DFT results

Calculations on gaseous NbBr⁻ (sextet, anion of: niobium monobromide) with ωB97X-D3(BJ) (remark: a ground state's spin is unsure) yield a Nb-Br distance of 2.602 Å. With ωB97X-D3(BJ), we obtain for the precursor complex in the gas-phase ligand metathesis of NbBr5 with SiH3N(CH3)2 yielding Nb(N(CH3)2)Br4 and SiH3Br (singlet spin state) a Nb-Br distance (bond that the reaction breaks) of 2.48 Å, a Nb-Br Mayer bond order (bond that the reaction breaks) of 1.12, a Si-N distance (bond that the reaction breaks) of 1.80 Å, a Si-N Mayer bond order (bond that the reaction breaks) of 0.86, a Nb-N distance (bond that the reaction forms) of 2.47 Å and a Nb-N Mayer bond order (bond that the reaction forms) of 0.34. With ωB97X-D3(BJ), we obtain for a ligand-transfer intermediate in the gas-phase reaction NbBr5 + AlH3 → NbHBr4 + AlH2Br (2S+1 = 1, both reactant-side and product-side bonds present) a Nb-Br distance (bond that the reaction breaks) of 2.73 Å, a Nb-Br Mayer bond order (bond that the reaction breaks) of 0.59, a Al-H distance (bond that the reaction breaks) of 1.72 Å, a Al-H Mayer bond order (bond that the reaction breaks) of 0.37, a Nb-H distance (bond that the reaction forms) of 1.85 Å and a Nb-H Mayer bond order (bond that the reaction forms) of 0.54. Calculations on gaseous NbBr⁺ (quartet, cation of: niobium monobromide) with ωB97X-D3(BJ) yield a Nb-Br distance of 2.324 Å. Calculations on the gas-phase silylation NbBr5 + SiH4 → Nb(SiH3)Br4 + HBr with ωB97X-D3(BJ) yield a Nb-Br distance (reacting bond in the first reactant) of 2.45 Å, a Nb-Br Mayer bond order (reacting bond in the first reactant) of 1.16, a Hirshfeld charge on the Nb in the first reactant of 0.61 e, a H-Si distance (reacting bond in the second reactant) of 1.48 Å and a H-Si Mayer bond order (reacting bond in the second reactant) of 0.96. With ωB97X-D3(BJ), we obtain for the protonolysis reaction NbBr5(g) + N2H4(g) → Nb(NH2NH)Br4(g) + HBr(g) a Nb-Br distance (reacting bond in the first reactant) of 2.45 Å, a Nb-Br Mayer bond order (reacting bond in the first reactant) of 1.16, a Hirshfeld charge on the Nb in the first reactant of 0.61 e, a H-N distance (reacting bond in the second reactant) of 1.02 Å and a H-N Mayer bond order (reacting bond in the second reactant) of 0.99. With ωB97X-D3(BJ), we obtain for an intermediate of the gas-phase ligand exchange NbBr5 + BH3 → NbHBr4 + BH2Br (singlet, with both the old and the new bonds) a Nb-Br distance (bond that the reaction breaks) of 2.61 Å, a Nb-Br Mayer bond order (bond that the reaction breaks) of 0.69, a B-H distance (bond that the reaction breaks) of 1.28 Å, a B-H Mayer bond order (bond that the reaction breaks) of 0.56, a Nb-H distance (bond that the reaction forms) of 1.94 Å and a Nb-H Mayer bond order (bond that the reaction forms) of 0.37.